crystal	space group	theory	result
Ca3SbCl3	Pm-3m, No. 221	r²SCAN+rVV10	crystal density 2.79 g/cm^3; signed distance to the hull of all other phases (positive above) 75 meV atom⁻¹; cohesive energy E_c 4.10 eV per atom
Li5Ba3N	P63/mcm, No. 193	DFT (r2SCAN)	crystal density 2.57 g/cm^3; signed distance to the hull of all other phases (positive above) 48 meV atom⁻¹; cohesive energy E_c 2.25 eV per atom; D(E_F) 0.59 per eV per atom
Tl2NiF4	I4/mmm, No. 139	r²SCAN+rVV10	crystal density 8.07 g/cm^3; signed distance to the hull of all other phases (positive above) -10 meV atom⁻¹; cohesive energy E_c 3.98 eV per atom
Cr3V16O18F2	P-1, No. 2	r²SCAN+U	crystal density 5.25 g/cm^3; signed distance to the hull of all other phases (positive above) 87 meV atom⁻¹